Simulation summary

KNaNiF4 [Fmm2], -1% (001) biaxial strain; DFT (PBE); largest on-site spin moment: 1.578 μB; E_strain: 1.352 meV/atom; average in-plane stress (σxx + σyy)/2 (tensile > 0): -1.152 GPa
Li2Ca [Fd-3m]; DFT-LDA; DOS near EF (about ±0.2 eV): 0.902 states/eV per atom
antifluorite Na2Se, uniaxial strain ε = +1% along [001]; GW (G₀W₀@PBE); calculated band gap Eg: 3.44 eV
Mn3Co3Sn2 [P4mm], +2.25% uniaxial strain along [100], other dimensions held; DFT (PBEsol) (remark: not the ground state); mean nearest-neighbor separation: 2.584 Å; minimum distance from Mn to its nearest neighbors: 2.544 Å; longest Mn bond length in the first coordination shell: 2.756 Å
ZnAl2O4 [Fd-3m], fixed ZnGa2O4 cell; HSE06@PBE; calculated minimum direct band gap: 4.797 eV
Mn2BiCl [P-6m2]; DFT (PBE); a: 4.120 Å; cell length c: 6.454 Å; mass density: 6.201 g cm⁻³; mean nearest-neighbor separation: 2.841 Å
AuAgSn3 [C2], [001], [010] shear strain component = +2.4%; PBE+D3(BJ); DOS near EF (about ±0.2 eV): 0.372 states/eV per atom
CSi3 [P3m1], uniaxial strain ε = +1.2% along [0001]; GFN1-xTB (tight binding); V/N: 16.4 Å³/atom
TaSbV2O10 [P4], +0.8% (001) biaxial strain; DFT (PBEsol); E_strain: 0.333 meV/atom; average in-plane stress (σxx + σyy)/2 (tensile > 0): 0.985 GPa
ZrTiSi2 [Pmn21], -1.6% biaxial strain in the (001) plane; DFT (PBE); V/N: 16.0 Å³/atom
La2RhCuSb4 [P-4m2]; PET-OMat-S (machine-learned potential); V/N: 25.4 Å³/atom
ZrMoSiN [R3m]; MACE-MPA-0 (machine-learned potential); lowest Γ-point phonon frequency excluding acoustic modes (imaginary reported as negative): 106.1 1/cm
Li2H2SeO5 [P21], uniaxial strain ε = -2.4% along [001]; DFT (PBEsol) (remark: doubtful); hole eff. mass (directional harmonic avg.): 5.965 m_e
Ta4OsFe2Ir [R-3m], uniaxial strain ε = -1.2% along [0001]; DFT (r2SCAN); DOS near EF (about ±0.2 eV): 0.617 states/eV per atom; degree of spin polarisation around EF: 37.54 %; largest on-site spin moment: 2.126 μB; E_strain: 1.814 meV/atom; longitudinal stress in uniaxial tension (+) or compression (−): -3.142 GPa
Sc5In2N7 [Immm], uniaxial strain ε = -2.4% along [100]; DFT (PBEsol); E_strain: 8.117 meV/atom; longitudinal stress in uniaxial tension (+) or compression (−): -9.285 GPa
CSi2O6 [C2]; vdW-DF-C09; hole eff. mass (directional harmonic avg.): 3.106 m_e; G_VRH: 57.03 GPa; polycrystalline Young's modulus (Hill): 142.9 GPa
CoCu3Al3 [Imm2], +2.25% (100) biaxial strain; DFT (PBEsol) (remark: doubtful); average in-plane stress (σxx + σyy)/2 (tensile > 0): 5.158 GPa
Hg5S4Se [I-4m2]; PET-MAD-S 1.6 (machine-learned potential); compression modulus: 52 GPa
Tl2MgZnH6 [Fm-3m], under biaxial strain of +2.4% in the (110) plane, other dimensions fixed; DFT (PBEsol); calculated minimum direct band gap: 0.742 eV
TiO2 [P3221]; DFT (PBE); mass density: 2.193 g cm⁻³; mean nearest-neighbor separation: 1.822 Å; a: 5.756 Å; cell length c: 6.324 Å; average Ti-site bond length (4 nearest neighbors): 1.822 Å; vs experimental value: TiO2 (rutile, P42/mnm): density 4245 kg/m³ (calculated from lattice parameters)
CoNi2Fe2 [I4/mmm]; DFT (PBE); DOS near EF (about ±0.2 eV): 0.677 states/eV per atom; degree of spin polarisation around EF: -55.60 %; largest on-site spin moment: 2.799 μB; orientationally averaged unscreened plasma frequency: 5.637 eV; in-plane Drude plasma frequency: 5.681 eV; ωp ∥ c: 5.547 eV
GeSi4C5 [P3m1]; DFT-LDA (remark: doubtful: it includes the strain energy of another functional's geometry); formation energy per atom: -0.12 eV per atom
HfZrS2Se2 [P-3m1]; r2SCAN+rVV10; calculated band gap Eg: 0.57 eV
TaNb3N4 [Pmm2]; DFT (PBEsol); hole eff. mass (directional harmonic avg.): 0.858 m_e
Al4P3As [Pm]; DFT (PBEsol); static dielectric constant κ: 10.9
LiZr2S4 [C2/m], -2.4% (100) biaxial strain; vdW-DF-cx; DOS near EF (about ±0.2 eV): 0.305 states/eV per atom
NbZrGe2O8 [P-4m2], pressure: 6 GPa; LAK (remark: doubtful); DOS near EF (about ±0.4 eV): 0.186 states/eV per atom
In3NAsSb [P3m1], +0.8% (0001) biaxial strain; DFT (PBEsol); V/N: 25.7 Å³/atom
Mg2SnSiN4 [I-4], uniaxial strain ε = -1.6% along [001]; DFT (PBE); average Poisson strain: 0.630 %
Ga3AlO6 [Cm], uniaxial strain ε = +1% along [010]; DFT (PBEsol); electron band mass: 0.27 m_e
Sr3VMnO8 [R3m], +3% (0001) biaxial strain; LDA+U; electron band mass: 1.73 m_e
ZrP2S6 [Fdd2], under biaxial strain of +2.4% in the (100) plane, other dimensions fixed; DFT (PBEsol); electron band mass: 1.59 m_e